DFT (PBEsol) run on monoclinic FeCo3B4 (iron cobalt boride) (Pm), -2.25% uniaxial strain along [010] finished: distance from iron to the furthest atom in its first coordination sphere = 2.111 Å, strain averaged over the two transverse directions = 0.823 %